According to hybrid DFT (HSE06), S on the O site in bixbyite indium oxide (in its lowest form at each charge) (remark: not checked against measurements) has a lowest principal value of the force dipole tensor at defect charge q = 0 (positive when it dilates the crystal) of 11.2 eV, a P_2 (q = 0), elastic dipole tensor eigenvalue with P_1 ≤ P_2 ≤ P_3 (positive for expansion) of 13.3 eV and a highest principal component of the elastic dipole tensor, P_max (charge state 0, positive for expansion of the host) of 19.9 eV. At the DFT (r2SCAN) level, the Sn–vacancy pair (Vac_Si–Sn_Si) in silicon-I (in the lowest form on its migration path) (remark: this method missed its lab check) shows an algebraically smallest eigenvalue of P_ij, the elastic dipole tensor, in the -1 charge state with E_F at the valence-band edge (positive if the crystal expands) of -19.8 eV, a second-largest principal value of the elastic dipole tensor P_ij at q = -1 with the Fermi level at the valence band edge (positive sign for expansion) of -2.4 eV and a largest elastic dipole eigenvalue at charge -1, Fermi energy at the valence-band maximum (positive if the lattice expands) of 2.4 eV. At the hybrid DFT (HSE06) level, the vacancy–As complex (Vac_N–As_N) in β-silicon nitride (in the lowest form on its migration path) (remark: not checked against measurements) shows an algebraically smallest eigenvalue of P_ij, the elastic dipole tensor, in the +1 charge state with E_F at the valence-band edge (positive if the crystal expands) of 1.0 eV, a second-largest principal value of the elastic dipole tensor P_ij at q = +1 with the Fermi level at the valence band edge (positive sign for expansion) of 19.4 eV and a largest elastic dipole eigenvalue at charge +1, Fermi energy at the valence-band maximum (positive if the lattice expands) of 32.3 eV. According to DD-r²SCAN, N on O's site next to a vacancy of Zn in InGaZnO4 (P2/m) (with its cations ordered, in its lowest form at each charge) (remark: the supercell may bias an open shell's anisotropy; not checked against measurements) has an algebraically smallest eigenvalue of P_ij, the elastic dipole tensor, in the -2 charge state with E_F at the valence-band edge (positive if the crystal expands) of -3.2 eV, a second-largest principal value of the elastic dipole tensor P_ij at q = -2 with the Fermi level at the valence band edge (positive sign for expansion) of 5.5 eV and a largest elastic dipole eigenvalue at charge -2, Fermi energy at the valence-band maximum (positive if the lattice expands) of 7.8 eV. At the hybrid DFT (HSE06) level, Mg on the Si site in 4H-silicon carbide (in its lowest form at each charge) (remark: not checked against measurements) shows a lowest principal value of the force dipole tensor at defect charge q = 0 (positive when it dilates the crystal) of 8.9 eV, a P_2 (q = 0), elastic dipole tensor eigenvalue with P_1 ≤ P_2 ≤ P_3 (positive for expansion) of 8.9 eV and a highest principal component of the elastic dipole tensor, P_max (charge state 0, positive for expansion of the host) of 14.9 eV. According to DFT (r2SCAN), the Ge–C complex (Ge_Al–C_N) in wurtzite aluminum nitride (in its lowest form at each charge) (remark: not checked against measurements) has an algebraically smallest eigenvalue of P_ij, the elastic dipole tensor, in the -2 charge state with E_F at the valence-band edge (positive if the crystal expands) of 8.0 eV, a second-largest principal value of the elastic dipole tensor P_ij at q = -2 with the Fermi level at the valence band edge (positive sign for expansion) of 20.6 eV and a largest elastic dipole eigenvalue at charge -2, Fermi energy at the valence-band maximum (positive if the lattice expands) of 21.5 eV. According to DD-r²SCAN, the N–C complex (N_O–C_O) in monoclinic hafnium oxide (in its lowest form at each charge) (remark: not checked against measurements) has an algebraically smallest eigenvalue of P_ij, the elastic dipole tensor, in the +3 charge state with E_F at the valence-band edge (positive if the crystal expands) of 0.1 eV, a second-largest principal value of the elastic dipole tensor P_ij at q = +3 with the Fermi level at the valence band edge (positive sign for expansion) of 6.1 eV and a largest elastic dipole eigenvalue at charge +3, Fermi energy at the valence-band maximum (positive if the lattice expands) of 13.3 eV. According to HSEsol, Mg on Ga's site in β-Ga2O3 (C2/m) (in its lowest form at each charge) (remark: the supercell may bias an open shell's anisotropy; not checked against measurements) has a lowest principal value of the force dipole tensor at defect charge q = 0 (positive when it dilates the crystal) of 2.8 eV, a P_2 (q = 0), elastic dipole tensor eigenvalue with P_1 ≤ P_2 ≤ P_3 (positive for expansion) of 5.0 eV and a highest principal component of the elastic dipole tensor, P_max (charge state 0, positive for expansion of the host) of 5.9 eV. At the DFT (r2SCAN) level, Al on C's site next to a vacancy of C in C (Fd-3m) (in its lowest form at each charge) shows a lowest principal value of the force dipole tensor at defect charge q = 0 (positive when it dilates the crystal) of -7.8 eV, a P_2 (q = 0), elastic dipole tensor eigenvalue with P_1 ≤ P_2 ≤ P_3 (positive for expansion) of 20.6 eV and a highest principal component of the elastic dipole tensor, P_max (charge state 0, positive for expansion of the host) of 27.3 eV. At the hybrid DFT (HSE06) level, a K interstitial in zincite (zinc oxide) (in the lowest form on its migration path) (remark: a rival form or path lies close; not checked against measurements) shows an algebraically smallest eigenvalue of P_ij, the elastic dipole tensor, in the +1 charge state with E_F at the valence-band edge (positive if the crystal expands) of 16.1 eV, a second-largest principal value of the elastic dipole tensor P_ij at q = +1 with the Fermi level at the valence band edge (positive sign for expansion) of 17.8 eV and a largest elastic dipole eigenvalue at charge +1, Fermi energy at the valence-band maximum (positive if the lattice expands) of 23.2 eV. At the RPBE level, the Al–vacancy pair (Vac_Rh–Al_Rh) in fcc rhodium (in the lowest form on its migration path) (remark: a rival form or path lies close; the same calculation in PBEsol missed its lab check) shows a lowest principal elastic dipole moment (positive sign: defect expands the lattice) of -7.5 eV, a P_2, elastic dipole tensor eigenvalue with P_1 ≤ P_2 ≤ P_3 (positive for expansion) of -7.1 eV and a P_1 (elastic dipole principal values ordered P_1 ≥ P_2 ≥ P_3, positive for dilatation of the crystal) of -7.1 eV. At the DFT (r2SCAN) level, K on the Ga site in wurtzite gallium nitride (P6₃mc) (in its lowest form at each charge) (remark: not checked against measurements) shows an algebraically smallest eigenvalue of P_ij, the elastic dipole tensor, in the -2 charge state with E_F at the valence-band edge (positive if the crystal expands) of 18.4 eV, a second-largest principal value of the elastic dipole tensor P_ij at q = -2 with the Fermi level at the valence band edge (positive sign for expansion) of 18.4 eV and a largest elastic dipole eigenvalue at charge -2, Fermi energy at the valence-band maximum (positive if the lattice expands) of 20.4 eV. At the DD-r²SCAN level, Bi on Al's site in alpha-Al2O3 (R-3c) (in its lowest form at each charge) (remark: the supercell may bias an open shell's anisotropy; not checked against measurements) shows an algebraically smallest eigenvalue of P_ij, the elastic dipole tensor, in the +1 charge state with E_F at the valence-band edge (positive if the crystal expands) of 23.5 eV, a second-largest principal value of the elastic dipole tensor P_ij at q = +1 with the Fermi level at the valence band edge (positive sign for expansion) of 25.0 eV and a largest elastic dipole eigenvalue at charge +1, Fermi energy at the valence-band maximum (positive if the lattice expands) of 25.0 eV. At the DD-r²SCAN level, F on O's site next to interstitial H in alpha-quartz SiO2 (P3221) (in its lowest form at each charge) (remark: not checked against measurements) shows a lowest principal value of the force dipole tensor at defect charge q = 0 (positive when it dilates the crystal) of 2.8 eV, a P_2 (q = 0), elastic dipole tensor eigenvalue with P_1 ≤ P_2 ≤ P_3 (positive for expansion) of 6.3 eV and a highest principal component of the elastic dipole tensor, P_max (charge state 0, positive for expansion of the host) of 9.2 eV. At the DFT (r2SCAN) level, Li on the Al site in C16 copper dialuminide (remark: not checked against measurements) shows a lowest principal elastic dipole moment (positive sign: defect expands the lattice) of -1.1 eV, a P_2, elastic dipole tensor eigenvalue with P_1 ≤ P_2 ≤ P_3 (positive for expansion) of -0.4 eV and a P_1 (elastic dipole principal values ordered P_1 ≥ P_2 ≥ P_3, positive for dilatation of the crystal) of 1.8 eV. According to DD-r²SCAN, Fe on the Zr site in monoclinic zirconia (P2₁/c) (in its lowest form at each charge) (remark: the supercell may bias an open shell's anisotropy; not checked against measurements) has an algebraically smallest eigenvalue of P_ij, the elastic dipole tensor, in the -2 charge state with E_F at the valence-band edge (positive if the crystal expands) of -0.9 eV, a second-largest principal value of the elastic dipole tensor P_ij at q = -2 with the Fermi level at the valence band edge (positive sign for expansion) of 0.4 eV and a largest elastic dipole eigenvalue at charge -2, Fermi energy at the valence-band maximum (positive if the lattice expands) of 8.9 eV. At the DFT (r2SCAN) level, interstitial Zn in BN (F-43m) (in the lowest form on its migration path) (remark: a rival form or path lies close; not checked against measurements) shows an algebraically smallest eigenvalue of P_ij, the elastic dipole tensor, in the +2 charge state with E_F at the valence-band edge (positive if the crystal expands) of 30.9 eV, a second-largest principal value of the elastic dipole tensor P_ij at q = +2 with the Fermi level at the valence band edge (positive sign for expansion) of 42.2 eV and a largest elastic dipole eigenvalue at charge +2, Fermi energy at the valence-band maximum (positive if the lattice expands) of 43.9 eV. According to DFT (r2SCAN), Pt on Ir's site next to a vacancy of Ir in fcc Ir (Fm-3m) (in the lowest form on its migration path) (remark: the same calculation in PBEsol missed its lab check) has a lowest principal elastic dipole moment (positive sign: defect expands the lattice) of -10.6 eV, a P_2, elastic dipole tensor eigenvalue with P_1 ≤ P_2 ≤ P_3 (positive for expansion) of -10.2 eV and a P_1 (elastic dipole principal values ordered P_1 ≥ P_2 ≥ P_3, positive for dilatation of the crystal) of -10.1 eV. According to DFT (r2SCAN), a B interstitial in α-titanium (P6₃/mmc) (in the lowest form on its migration path) (remark: the same calculation in PBEsol missed its lab check) has a lowest principal elastic dipole moment (positive sign: defect expands the lattice) of 6.3 eV, a P_2, elastic dipole tensor eigenvalue with P_1 ≤ P_2 ≤ P_3 (positive for expansion) of 6.3 eV and a P_1 (elastic dipole principal values ordered P_1 ≥ P_2 ≥ P_3, positive for dilatation of the crystal) of 9.8 eV. At the hybrid DFT (HSE06) level, a vacancy of Sc in cubic Sc2O3 (Ia-3) (in its lowest form at each charge) (remark: not checked against measurements) shows an algebraically smallest eigenvalue of P_ij, the elastic dipole tensor, in the -3 charge state with E_F at the valence-band edge (positive if the crystal expands) of 9.3 eV, a second-largest principal value of the elastic dipole tensor P_ij at q = -3 with the Fermi level at the valence band edge (positive sign for expansion) of 9.3 eV and a largest elastic dipole eigenvalue at charge -3, Fermi energy at the valence-band maximum (positive if the lattice expands) of 17.4 eV. At the DD-r²SCAN level, P on the Si site in sinoite (disilicon dinitride oxide) (in its lowest form at each charge) (remark: not checked against measurements) shows an algebraically smallest eigenvalue of P_ij, the elastic dipole tensor, in the +1 charge state with E_F at the valence-band edge (positive if the crystal expands) of -9.4 eV, a second-largest principal value of the elastic dipole tensor P_ij at q = +1 with the Fermi level at the valence band edge (positive sign for expansion) of -7.8 eV and a largest elastic dipole eigenvalue at charge +1, Fermi energy at the valence-band maximum (positive if the lattice expands) of -5.6 eV. At the hybrid DFT (HSE06) level, the N–N complex (N_O–N_O) in hexagonal lanthanum oxide (P-3m1) (in its lowest form at each charge) (remark: the supercell may bias an open shell's anisotropy; not checked against measurements) shows an algebraically smallest eigenvalue of P_ij, the elastic dipole tensor, in the +3 charge state with E_F at the valence-band edge (positive if the crystal expands) of 6.3 eV, a second-largest principal value of the elastic dipole tensor P_ij at q = +3 with the Fermi level at the valence band edge (positive sign for expansion) of 7.3 eV and a largest elastic dipole eigenvalue at charge +3, Fermi energy at the valence-band maximum (positive if the lattice expands) of 16.3 eV.